First-principles data

r2SCAN+rVV10 run on perovskite BaZrO3 with 1 Y for Zr and 1 Nb for Zr in 8 formula units, lowest arrangement found, stress-free, space group P4/m, pseudocubic axes a ≤ b ≤ c (remark: not checked against measurements) finished: lattice parameter along the a axis = 4.192 Å, b lattice parameter = 4.192 Å, c lattice parameter = 4.212 Å, volume per formula unit = 74.02 Å3, ⟨B–X–B⟩ angle (B = octahedral cation, X = bridging anion) = 173.5 deg
r²SCAN run on interstitial O at the coincidence interface of Si-terminated CoSi2(111) with N-terminated WC-type TaN(0001), most stable site, one solute atom per 0.86 nm², matched at 7:12 surface cells, rotated by 10.9°, TaN strained by -2.2% and -2.2% (remark: an idealized interface, with no sites tried inside the TaN; a lower structure may exist; the clean interface may be only metastable) finished: nearest Si neighbor distance of the O solute = 1.66 Å, Voronoi volume of the O solute = 12.2 Å3
HSE run on zinc-blende gallium arsenide, complex formed by a vacant Ga site and Si on the As site, most stable geometry for each charge state (remark: the pair may not be bound) finished: change in charged-state formation energy at EF = VBM, q = -3, hydrostatic ΔV/V = -1.5% = -100 meV, change in charged-state formation energy at EF = VBM, q = -3, hydrostatic ΔV/V = +1.5% = 76 meV, formation energy shift for q = -3 at EF = EV under -2% in-plane biaxial strain on (001), energetically preferred orientation = -442 meV, E_form(ε = -1%) − E_form(ε = 0), uniaxial σ ∥ [110], q = -3, EF = EV, lowest-energy orientation = -240 meV, E_form(ε = +1%) − E_form(ε = 0), uniaxial σ ∥ [110], q = -3, EF = EV, lowest-energy orientation = -93 meV
DD-PBE0 on HSE06 geometries run on monoclinic hafnia, complex formed by N on the O site and Ba on the Hf site, +2 charge state, spin-1/2, at the O site with 3 Hf neighbors at an average distance of 2.08 Å, near-C1 symmetry finished: N↑ − N↓ summed over all Ba atoms = 0.00 electrons, N↑ − N↓ summed over all Hf atoms = 0.03 electrons, N↑ − N↓ summed over all N atoms = 0.62 electrons, N↑ − N↓ summed over all O atoms = 0.35 electrons
r²SCAN run on Ge interstitial in a-Ru₄₆W₂₈N₂₆, relaxed from the largest voids, site-averaged (remark: not checked against measurements; a learned potential made the glass; an estimate, as the glass settled further at some sites) finished: insertion energy relative to bulk Ge = 0.14 eV
PBEsol (partly with r2SCAN force constants) + T-matrix and Boltzmann transport run on wurtzite AlN (P63mc), interstitial Co, charge +1, 2 unpaired electrons, no free-carrier scattering, 1e20 defects/cm³, averaged over directions (remark: the same calculation in r2SCAN missed its lab check on dopants that give free carriers; the defect's scattering is probably a little low; leaves out scattering by the defect's spin or reorientation) finished: phonon heat conductivity at a temperature of 200 K = 200 W m-1 K-1, phonon heat conductivity at a temperature of 400 K = 109 W m-1 K-1, phonon heat conductivity at a temperature of 600 K = 77.3 W m-1 K-1
HSE06 on r2SCAN+rVV10 geometries run on Sr-substituted polar orthorhombic Hf₀.₂₅Zr₀.₇₅O₂ with Sr on 3.12% of cation sites and 1.56% of the O sites vacant to compensate it, σ = 0, single SQS configuration, Zr₂₄Hf₇SrO₆₃ (remark: not checked against measurements) finished: theoretical electronic band gap (counting any defect levels) = 5.1 eV
r2SCAN ΔSCF on r2SCAN+rVV10 geometries run on β-Si₃N₄ (0001) facet functionalized with OH at 6.0/nm² and NH at 6.0/nm², C atom (in C16H40N4Ta, which has no bond to the surface; bonded to 2 H, N and C; one of 6 alike) of reacted Ta(NtBu)(NEt2)3 (turned into C16H40N4Ta (with H from the slab, with no bond to the surface)), areal coverage of 0.67 per square nanometer (remark: not checked against measurements; the surface is metastable, as it has a lower form; other products may be lower) finished: core-level C 1s binding-energy shift (relative to C bonded to 2 H, N and C in gaseous Ta(NtBu)(NEt2)3, a mean over 6 such atoms) = 0.81 eV, initial-state part of the C 1s shift (relative to C bonded to 2 H, N and C in gaseous Ta(NtBu)(NEt2)3, a mean over 6 such atoms) = 1.41 eV, final-state (screening) part of the C 1s shift (relative to C bonded to 2 H, N and C in gaseous Ta(NtBu)(NEt2)3, a mean over 6 such atoms) = -0.60 eV
r2SCAN+rVV10 run on Si(100)-(2×1) with the dangling bond of each dimer atom saturated by H, band of the bend of CH bonded to two C (the 5th highest in wavenumber of 9 such; 2 modes per cell) at the reacting site after the step Si-H* + SiPh(OMe)3 → Si-SiPh(OMe)2* + MeOH, cell area 1.2 nm² (remark: the product may have lower forms) finished: intensity-weighted average harmonic wavenumber = 1003 cm-1, harmonic frequency ω of the deuterated analog (D for H) = 825 cm-1
r2SCAN on HSE06 geometries run on rutile titanium dioxide, Y on the Ti site, charge 0, spin 1/2, about C1 symmetry, nucleus: O with 3 Ti at 1.95 to 1.99 Å, 2.73 Å from the atom with the most spin (remark: the sign means little, as η is near 1) finished: CQ(¹⁷O) = 1.41 MHz
DD-PBE0 on HSE06 geometries run on ordered Hf₀.₅Zr₀.₅O₂ (No. 7), complex formed by La on the Zr site and F on the O site, polar orthorhombic phase, Hf and Zr in alternate (001) planes, charge +1, spin 1/2, on the O site with 2 Hf and 1 Zr at a mean 2.11 Å, about C1 symmetry, nucleus: La with 7 O at 2.29 to 2.94 Å and 1 F at 2.47 Å, part of the defect, 2.32 Å from the atom with the most spin (remark: a lower, rearranged state exists; the isotropic part lacks core polarization) finished: isotropic hyperfine constant a_iso of ¹³⁹La = 103 MHz, anisotropic ¹³⁹La hyperfine coupling constant b (A∥ = a + 2b) = 49.0 MHz
r²SCAN run on Co at the coherent interface of Ir(111) with Ru(0001), one solute atom per 0.77 nm², matched at 1:1 surface cells, rotated by 0°, Ru strained by 0.5% and 0.5% (remark: not checked against measurements; an idealized interface, with no sites tried inside the Ru; the conductor would break within itself first) finished: segregation energy E_seg^surf for the Ru free surface exposed by fracture, measured from a substitutional bulk Ir site (< 0 if bound) = 0.78 eV
PBE0-D3(BJ) on r2SCAN+rVV10 geometries run on amorphous TeO₂ network, reaction Te-O + NH3 → Te-NH2 + H-O of one molecule with one Te-O bond, at one 1.84 Å bond picked for a low transition state, with the attacked Te bonded to 4 O, and the leaving O to 1 Te (remark: a learned potential made the glass) finished: theoretical electronic gap of the cell at k = 0 before the gas molecule enters = 4.68 eV, theoretical Eg(Γ) of the cell in the reactant complex = 4.53 eV
rev-vdW-DF2 run on OH-terminated α-cristobalite SiO₂(101) with 4.9 single Si-OH groups per nm², band of the bend of OH bonded to Hf and Si (one mode per cell) at the reacting site after the step O-HfCl3* + MeOH → O-HfCl2(OMe)* + HCl (earlier: HfCl4 binds at O-H and loses Cl as HCl), cell area 1.6 nm² (remark: such values missed their lab check in r2SCAN+rVV10; the product may have lower forms) finished: harmonic normal-mode frequency = 1037 cm-1
r²SCAN run on an extra Ga atom in amorphous Ni50Zr50, relaxed from the largest voids, mean over sites (remark: this method missed its lab check; a learned potential made the glass; single hops understate the barrier to diffusion) finished: Em of the easiest single hop = 0.74 eV
ωB97M-V/SMD//B3LYP-D4 run on aqueous-phase In–N bond scission by HF + H₃O⁺ in the InN model cluster In(OH)F(H₂O)-NHIn(OH)₂(H₂O), with 3 extra waters treated explicitly, 1 mol L⁻¹ preassembled etchant, metal first coordinates the incoming group (remark: this method missed its lab check; the metal has fewer neighbors than in many solids, so may react far more easily than its film; the metal may hold too few waters; ωB97M-V's barriers on metals are below measured ones; forms with a further bridge, which can be much lower, were left out) finished: implicit solvation term in ΔG‡ (25 °C) = -22.6 kJ/mol, contribution of the zero-point energy change to the free energy of activation at 25 °C = -12.0 kJ/mol, thermal enthalpy component of the free energy barrier at 25 °C = 5.5 kJ/mol, entropy correction (-TΔS) to the Gibbs activation energy at 25 °C = -11.4 kJ/mol
LC-ωPBE-D3(BJ)/SMD//B3LYP-D4 run on aqueous-phase Si–N bond scission by HF + H₃O⁺ in the SiCN model cluster SiF₃-N(CH₃)SiH₃, reactants plus 3 explicit H2O, preformed etchant complex conc. 1 M, associative mechanism (remark: this method missed its lab check; the change with temperature is unreliable; rough, as its top isn't a saddle; ωB97M-V's Si-N barriers are far below those from measured etch rates) finished: per-bond log10 TST rate (rate in s⁻¹) for 1 M preassociated etchant at T = 80 °C = 3.3
HSE run on V_Ga near the interface of pseudomorphic Al₀.₂₅Ga₀.₇₅N on GaN(0001), in GaN, 6.2 Å from interface 1 (GaN (0001), Ga face, against Al₀.₂₅Ga₀.₇₅N), 4 N neighbours (remark: one site in one model) finished: total spin magnetization in charge state -1 = 2 μB, minimum N–N distance across the vacancy (q = -1) = 3.41 Å, Hirshfeld spin moment of the N atom carrying the most spin, charge state -1 = 0.74 μB
HSE run on an O vacancy near the interface of orthorhombic HfO2(100) on amorphous SiO2, 4.5 Å into the orthorhombic HfO2 from interface 2, at a site bonded to 3 Hf (remark: one site in one model) finished: total spin magnetization in charge state +2 = 0.00 μB, minimum Hf–Hf distance across the vacancy (q = +2) = 3.78 Å
r²SCAN run on O vacancy with added H near the amorphous Hf₀.₅Zr₀.₅O₂/amorphous SiO₂ interface, a-Hf₀.₅Zr₀.₅O₂ side of interface 1, d = 0.3 Å (remark: one site in one model; includes a wider rearrangement of the stack; its depth differs with its charge; not checked against measurements) finished: energy gain on capture of a free H atom (positive if bound), Fermi level at the a-Hf₀.₅Zr₀.₅O₂ conduction band minimum = 3.65 eV
LC-ωPBE-D3(BJ)/SMD//B3LYP-D4 run on aqueous Ge(OH)₃-OGe(OH)₃ + HF₂⁻ reaction (Ge–O cleavage, GeO₂ cluster model), associative pathway, 4 additional explicit waters, etchant concentration 1 mol/L (remark: this method missed its lab check) finished: reactant-complex free energy at 25 °C, referenced to the free reactants = 7.5 kJ/mol, ΔG_TS1 relative to the sum of the isolated reactants (Ge–F bond making, T = 25 °C) = 26.8 kJ/mol, relative Gibbs energy of intermediate 1 (adduct, 25 °C, separated reactants = 0) = 7.5 kJ/mol, Gibbs free energy of the second intermediate (adduct) relative to the separated reactants at 25 °C = 12.0 kJ/mol, G(TS3, Ge-O breaking) − ΣG(isolated reactants) at 25 °C = 23.6 kJ/mol, relative Gibbs energy of the post-reaction complex (25 °C, separated reactants as zero) = -14.2 kJ/mol
harmonic transition-state theory on optB88-vdW//rev-vdW-DF2 run on reaction RuO(cymene)* → RuO* + cymene* on Ru(10-15), cymene: p-cymene (remark: the same calculation in rev-vdW-DF2 missed its lab check on barriers; a bond is so stretched that an adsorbate may be little more than its pieces) finished: log10 of the forward rate coefficient in s⁻¹ at 200 °C = 10.9, log10 of the forward rate coefficient in s⁻¹ at 300 °C = 11.2, log10 of the forward rate coefficient in s⁻¹ at 400 °C = 11.4
HSE06 on r2SCAN geometries run on amorphous In-Zn oxide (In:Zn = 1:5), O atom (bonded to 1 In and 3 Zn; 3.51 Å from the defect) at an O vacancy (charge +2; the missing O was bonded to 4 Zn; nearest metals Zn at 1.9 Å, Zn at 1.9 Å, Zn at 2.1 Å, Zn at 2.3 Å and Zn at 3.4 Å) (remark: such values missed their lab check; a learned potential made the glass; includes a lasting rearrangement of the glass) finished: C_Q(¹⁷O) = -3.39 MHz
ωB97M-V//ωB97X-D3(BJ) run on gas-phase ligand metathesis Hf(N(CH₃)₂)4 + SiCl₄ ⟶ Hf(N(CH₃)₂)3Cl + SiCl₃N(CH₃)₂ (remark: not checked against measurements) finished: enthalpy change from reactants to products at 298 K = -108.1 kJ/mol, free enthalpy of reaction ΔrG at 100 °C and 1 bar = -113.9 kJ/mol, free enthalpy of reaction ΔrG at 200 °C and 1 bar = -115.7 kJ/mol, free enthalpy of reaction ΔrG at 300 °C and 1 bar = -117.4 kJ/mol, free enthalpy of reaction ΔrG at 400 °C and 1 bar = -119.2 kJ/mol
r2SCAN+rVV10 run on bare Mo(110), Ta atom (bonded to 5 F, and to Mo of the surface) of intact adsorbed TaF5, coverage 0.89 per nm² (remark: partly dissociated, with a bond stretched by over 18%) finished: distance from Ta to its nearest bonded F neighbour = 1.87 Å, maximum Ta–F bond length = 2.26 Å, interatomic distance of the Ta-Mo bond (adsorbate to substrate) = 2.58 Å, vertical offset Δz from the highest non-H atom of the pre-adsorption surface = 2.3 Å
rev-vdW-DF2 run on dissociation of adsorbed SiIOC(CH₃)(CHC(CH₃)(O)) into adsorbed SiOC(CH₃)(CHC(CH₃)(O)) and an adsorbed I atom on the Co/Si-terminated (110) surface of CoSi₂ (remark: this method missed its lab check; DFT didn't follow the whole path) finished: activation barrier relative to the adsorbed reactant = 0.36 eV
binary-encounter-Bethe (BEB) theory on G0W0 levels//ωB97X-D3(BJ) run on gaseous Nb(NtBu)H, name: (tert-butylimido)hydridoniobium (remark: not checked against measurements) finished: total electron impact ionisation cross-section at 50 eV = 20.9 Å², total electron impact ionisation cross-section at 70 eV = 21.6 Å², total electron impact ionisation cross-section at 100 eV = 20.6 Å², total electron impact ionisation cross-section at 200 eV = 16.0 Å², total electron impact ionisation cross-section at 500 eV = 9.24 Å², total electron impact ionisation cross-section at 1000 eV = 5.57 Å²
r²SCAN run on amorphous In-Ga-Zn oxide (In:Ga:Zn = 3:1:1), O atom (bonded to 3 In and 1 Zn; 3.90 Å from the defect) at an O vacancy (charge +2; the missing O was bonded to 2 In and 2 Zn; nearest metals In at 2.0 Å, In at 2.2 Å, Zn at 2.6 Å, Zn at 2.9 Å and Zn at 3.1 Å) (remark: not checked against measurements; a learned potential made the glass; includes a lasting rearrangement of the glass; without the cell's charged background, about 0.2 eV higher per unit of positive charge; with the core hole its sign may differ) finished: initial-state ΔBE(O 1s) vs. the O mean in the defect-free film = -0.27 eV, O 1s binding energy shift in the initial-state approximation, relative to the same atom without the defect = -0.13 eV
rev-vdW-DF2 run on a 6-atom Re cluster on monolayer WS2, lowest form found, unreacted with the surface (remark: the same calculation in r2SCAN+rVV10 missed its lab check; the intact adatom is only metastable) finished: energy released per atom when isolated adatoms aggregate into the cluster (positive if exothermic) = 3.57 eV, energy cost of splitting off one atom as an isolated adatom = 4.79 eV
harmonic transition-state theory on optB88-vdW//rev-vdW-DF2 run on the reaction Al(CH3)2Cl* → Al(CH3)Cl* + CH3* on Al-terminated RuAl(100) precovered with 3.1 (Cp) per nm², 1.61 nm² cell (remark: the same calculation in rev-vdW-DF2 missed its lab check on clean surfaces' barriers; the saddle has no imaginary mode on a rigid slab; may be too fast, as any rise to the separated fragments isn't counted) finished: log10 of the forward rate coefficient in s⁻¹ at 200 °C = -0.7, log10 of the forward rate coefficient in s⁻¹ at 300 °C = 1.4, log10 of the forward rate coefficient in s⁻¹ at 400 °C = 2.9
transition-state theory with Eckart tunneling on PBE0-D3(BJ)//ωB97X-D3(BJ) run on the gas-phase protolysis Sn(OH)Cl3 + H2O → Sn(OH)2Cl2 + HCl (remark: the same calculation in ωB97M-V missed its lab check on rates) finished: log₁₀ of the second-order rate constant (cm³ molecule⁻¹ s⁻¹) in the infinite-pressure limit at 100 °C = -20.6, log₁₀ of the second-order rate constant (cm³ molecule⁻¹ s⁻¹) in the infinite-pressure limit at 200 °C = -19.2, log₁₀ of the second-order rate constant (cm³ molecule⁻¹ s⁻¹) in the infinite-pressure limit at 300 °C = -18.2, log₁₀ of the second-order rate constant (cm³ molecule⁻¹ s⁻¹) in the infinite-pressure limit at 400 °C = -17.5
r²SCAN run on layered hexagonal AlN alloyed with Zn and Zr (16.7% and 16.7% of the cation sublattice, respectively), flat layers imposed, -2% biaxial strain relative to the wurtzite phase's (0001) plane, one Al₃₂Zn₈Zr₈N₄₈ SQS cell (remark: not checked against measurements) finished: total energy difference with respect to the wurtzite-phase film = 444.9 meV per formula unit